| Crystal | Space group | Functional | net spin moment [Bohr magnetons per atom] |
|---|---|---|---|
| monoclinic FeNiP₄ | P2₁ | DFT (r2SCAN) | 0.00 |
| Na2Ba2TeF4 | Cmmm | r2SCAN+rVV10 | 0.00 |
| rhombohedral Sc₂ZrB₄H₂ | R3̄m | DFT (r2SCAN) | 0.00 |
| MgS2 | Pnnm | r2SCAN+rVV10 | 0.00 |